Formula; Symmetry; System; Theory; Remark; Result
Ga3 In1 O6; R3, no. 146; -; PET-OMat-S (machine-learned potential); -; mean atomic volume 10.8 Å³ per atom
As1 Nb1 Si1; P4/nmm, no. 129; substitutional Pb on the As site, 1 in 8; r²SCAN; -; "unit cell dimension a 3.525 angstrom; c-axis length 8.002 angstrom; average of the 9 shortest interatomic distances from the doping site 2.934 angstrom; relative change in mean atomic volume 2.303 %"
Ge1 Hf1 O8 Si1 Ti1; I4̄m2, no. 119; -; GGA-PBE; -; bulk modulus B0 209 GPa
TaSnSe4; P-3m1; -; LDA; doubtful; N(E) within ~0.4 eV of EF 0.561 states/eV per atom
FeNi2; P2/m; -; PET-OMat-S (machine-learned potential); without LO-TO splitting; top zone-centre optical mode 283 cm-1
Cd2STe; P3m1; (11-20) surface, 8.6 Å film; PBE+D3(BJ); -; ionisation energy 5.48 eV
Al1 Cu3; P2₁/m, no. 11; (010) surface plane, 6.7 Å film; GGA-PBEsol; -; "mean NN distance 2.446 angstrom; distance between the top and bottom atomic planes of the slab 5.604 angstrom; shortest nearest-neighbor distance 2.408 angstrom"
In2Ga3P2Sb3; Imm2; -; LDA; -; heat of formation -0.16 eV/atom